First-principles data

| formula | space group | theory | result |
|---|---|---|---|
| CaPt₃Sn₂ | #191 | DFT (r2SCAN) | absorption of a small sphere in water (400 to 700 nm) 22 μm²/μm³; absorption of a small sphere in water (700 to 1350 nm) 5.3 μm²/μm³ |
| Y₃Au₇Sn₃ | #176 | DFT (r2SCAN) | nearest neighbours (Au–Sn) 2.77 Å; nearest neighbours (Y–Au) 2.95 Å |